TlPrTe2 (#166) by r2SCAN+rVV10 shifted to the HSE06 gap -> long-wavelength refractive index 2.99, optical dielectric constant 8.93, refractive index at 589 nm 3.54, birefringence Δn at long wavelengths 0.007, Δn(589 nm) 0.008, direct absorption edge (α = 1 μm⁻¹) 2.18 eV
TlNbOBr4 (#5) by r2SCAN+rVV10 shifted to the HSE06 gap -> long-wavelength refractive index 2.36, optical dielectric constant 5.59, refractive index at 589 nm 2.78, birefringence Δn at long wavelengths 0.298, Δn(589 nm) 0.857, direct absorption edge (α = 1 μm⁻¹) 2.13 eV
Co2Ti3V(PO4)6 (#1) by r2SCAN+U shifted to the HSE06 gap -> long-wavelength refractive index 1.96, optical dielectric constant 3.84, refractive index at 589 nm 1.63, birefringence Δn at long wavelengths 0.354, Δn(589 nm) 0.966, direct absorption edge (α = 1 μm⁻¹) 1.48 eV
Ni2Te3O8 (#15) by r2SCAN+U shifted to the HSE06 gap -> long-wavelength refractive index 2.07, optical dielectric constant 4.27, refractive index at 589 nm 2.13, birefringence Δn at long wavelengths 0.128, Δn(589 nm) 0.145, Abbe value 25
Na4RuN3 (#9) by r2SCAN shifted to the HSE06 gap -> long-wavelength refractive index 2.15, optical dielectric constant 4.64, refractive index at 589 nm 2.09, birefringence Δn at long wavelengths 0.327, Δn(589 nm) 0.504, direct absorption edge (α = 1 μm⁻¹) 1.81 eV
NaOs(PO4)2 (#12) by r2SCAN shifted to the HSE06 gap -> long-wavelength refractive index 1.97, optical dielectric constant 3.88, refractive index at 589 nm 2.15, birefringence Δn at long wavelengths 0.164, Δn(589 nm) 0.373, direct absorption edge (α = 1 μm⁻¹) 2.35 eV
Li2HgSnSe4 (#121) by r2SCAN+rVV10 shifted to the HSE06 gap -> long-wavelength refractive index 2.53, optical dielectric constant 6.38, refractive index at 589 nm 2.87, birefringence Δn at long wavelengths 0.026, Δn(589 nm) 0.010, direct absorption edge (α = 1 μm⁻¹) 1.82 eV
TlSbO4 (#65) by r2SCAN shifted to the HSE06 gap -> long-wavelength refractive index 2.17, optical dielectric constant 4.69, refractive index at 589 nm 2.37, birefringence Δn at long wavelengths 0.128, Δn(589 nm) 0.117, direct absorption edge (α = 1 μm⁻¹) 2.03 eV
C13H10F3N3O2 (#2) by r2SCAN+rVV10 shifted to the HSE06 gap -> long-wavelength refractive index 1.85, optical dielectric constant 3.41, refractive index at 589 nm 1.96, birefringence Δn at long wavelengths 0.680, Δn(589 nm) 0.880, direct absorption edge (α = 1 μm⁻¹) 3.29 eV
Tl2ThI2Br4 (#12) by r2SCAN shifted to the HSE06 gap+SOC -> long-wavelength refractive index 2.08, optical dielectric constant 4.33, refractive index at 589 nm 2.17, birefringence Δn at long wavelengths 0.041, Δn(589 nm) 0.051, Abbe value 17
Mg2Cr3TiS8 (#166) by r2SCAN shifted to the HSE06 gap -> long-wavelength refractive index 2.70, optical dielectric constant 7.32, refractive index at 589 nm 2.26, birefringence Δn at long wavelengths 0.155, Δn(589 nm) 0.159, direct absorption edge (α = 1 μm⁻¹) 1.61 eV
C2H6Ag2N12 (#15) by r2SCAN+rVV10 shifted to the HSE06 gap -> long-wavelength refractive index 2.07, optical dielectric constant 4.28, refractive index at 589 nm 2.61, birefringence Δn at long wavelengths 0.511, Δn(589 nm) 1.438, direct absorption edge (α = 1 μm⁻¹) 2.06 eV
CrVO4-type InPO4 by r2SCAN shifted to the HSE06 gap -> long-wavelength refractive index 1.71, optical dielectric constant 2.91, refractive index at 589 nm 1.72, birefringence Δn at long wavelengths 0.047, Δn(589 nm) 0.048, Abbe value 63 [experimental value: refractive index = 1.623 (orthorhombic, greatest principal value)]
Cs6ZnCoO5 (#8) by r2SCAN+U+rVV10 shifted to the HSE06 gap -> long-wavelength refractive index 1.89, optical dielectric constant 3.57, refractive index at 589 nm 1.96, birefringence Δn at long wavelengths 0.052, Δn(589 nm) 0.072, Abbe value 16
PuF3 (#194) by r2SCAN shifted to the HSE06 gap -> long-wavelength refractive index 1.69, optical dielectric constant 2.84, refractive index at 589 nm 1.70, birefringence Δn at long wavelengths 0.022, Δn(589 nm) 0.023, Abbe value 58 [experimental value: PuF3 (P-3c1): refractive index = 1.684 (at 589 nm, in the basal plane)]
CdFe2F6 (#136) by r2SCAN+U shifted to the HSE06 gap -> long-wavelength refractive index 1.55, optical dielectric constant 2.40, refractive index at 589 nm 1.56, birefringence Δn at long wavelengths 0.014, Δn(589 nm) 0.015, direct absorption edge (α = 1 μm⁻¹) 5.23 eV
Cs4Pa3UO12 (#229) by r2SCAN shifted to the HSE06 gap -> long-wavelength refractive index 1.99, optical dielectric constant 3.98, refractive index at 589 nm 2.03, Abbe value 40, direct absorption edge (α = 1 μm⁻¹) 5.79 eV, calculated absorption threshold measured from the band-gap energy 1.83 eV
Mg3ZnO4 (Pm-3m) by r2SCAN shifted to the HSE06 gap -> long-wavelength refractive index 1.79, optical dielectric constant 3.19, refractive index at 589 nm 1.81, Abbe value 50, direct absorption edge (α = 1 μm⁻¹) 5.30 eV, calculated absorption threshold measured from the band-gap energy 1.09 eV
K2BaPa2O7 (#139) by r2SCAN shifted to the HSE06 gap -> long-wavelength refractive index 1.85, optical dielectric constant 3.42, refractive index at 589 nm 1.88, birefringence Δn at long wavelengths 0.045, Δn(589 nm) 0.046, Abbe value 40
MgSc2HfO6 (R3) by r2SCAN shifted to the HSE06 gap -> long-wavelength refractive index 1.94, optical dielectric constant 3.78, refractive index at 589 nm 1.98, birefringence Δn at long wavelengths 0.055, Δn(589 nm) 0.058, Abbe value 45
NaSn2 (#12) by r2SCAN shifted to the HSE06 gap -> long-wavelength refractive index 5.48, optical dielectric constant 30.0, refractive index at 589 nm 4.05, birefringence Δn at long wavelengths 2.322, Δn(589 nm) 1.214, direct absorption edge (α = 1 μm⁻¹) 0.50 eV
BiF5 (C2/c) by r2SCAN+rVV10 shifted to the HSE06 gap -> long-wavelength refractive index 1.61, optical dielectric constant 2.60, refractive index at 589 nm 1.64, birefringence Δn at long wavelengths 0.106, Δn(589 nm) 0.118, Abbe value 31
HoOCl (P4/nmm) by r2SCAN shifted to the HSE06 gap -> long-wavelength refractive index 1.98, optical dielectric constant 3.90, refractive index at 589 nm 2.01, birefringence Δn at long wavelengths 0.042, Δn(589 nm) 0.044, Abbe value 47
K2PbNpS4 (#10) by r2SCAN+rVV10 shifted to the HSE06 gap -> long-wavelength refractive index 2.37, optical dielectric constant 5.59, refractive index at 589 nm 2.61, birefringence Δn at long wavelengths 0.266, Δn(589 nm) 0.441, direct absorption edge (α = 1 μm⁻¹) 1.99 eV
GdInTe2 (#166) by r2SCAN+rVV10 shifted to the HSE06 gap -> long-wavelength refractive index 3.35, optical dielectric constant 11.2, refractive index at 589 nm 3.98, birefringence Δn at long wavelengths 0.194, Δn(589 nm) 0.216, direct absorption edge (α = 1 μm⁻¹) 1.24 eV
K4YNp3S8 (#166) by r2SCAN+rVV10 shifted to the HSE06 gap -> long-wavelength refractive index 2.38, optical dielectric constant 5.66, refractive index at 589 nm 2.62, birefringence Δn at long wavelengths 0.397, Δn(589 nm) 0.563, direct absorption edge (α = 1 μm⁻¹) 1.50 eV
Rb3Pm2SmS6 (#12) by r2SCAN+rVV10 shifted to the HSE06 gap -> long-wavelength refractive index 2.16, optical dielectric constant 4.67, refractive index at 589 nm 2.27, birefringence Δn at long wavelengths 0.102, Δn(589 nm) 0.129, Abbe value 14
MnH2I4 (#2) by r2SCAN+U+rVV10 shifted to the HSE06 gap -> long-wavelength refractive index 2.09, optical dielectric constant 4.37, refractive index at 589 nm 2.18, birefringence Δn at long wavelengths 0.365, Δn(589 nm) 0.433, Abbe value 17
Rb2Ni3Te4 (#69) by r2SCAN+rVV10 shifted to the HSE06 gap -> long-wavelength refractive index 2.88, optical dielectric constant 8.29, refractive index at 589 nm 3.87, birefringence Δn at long wavelengths 0.065, Δn(589 nm) 0.422, direct absorption edge (α = 1 μm⁻¹) 1.78 eV
K2La4Cu4S9 (#12) by r2SCAN shifted to the HSE06 gap -> long-wavelength refractive index 2.44, optical dielectric constant 5.96, refractive index at 589 nm 2.66, birefringence Δn at long wavelengths 0.064, Δn(589 nm) 0.096, direct absorption edge (α = 1 μm⁻¹) 2.59 eV
Rb2DyHoTe4 (#10) by r2SCAN+rVV10 shifted to the HSE06 gap -> long-wavelength refractive index 2.48, optical dielectric constant 6.14, refractive index at 589 nm 2.77, birefringence Δn at long wavelengths 0.152, Δn(589 nm) 0.275, direct absorption edge (α = 1 μm⁻¹) 2.88 eV
KScIn2Br6 (#148) by r2SCAN+rVV10 shifted to the HSE06 gap -> long-wavelength refractive index 2.00, optical dielectric constant 4.02, refractive index at 589 nm 2.10, birefringence Δn at long wavelengths 0.009, Δn(589 nm) 0.011, Abbe value 14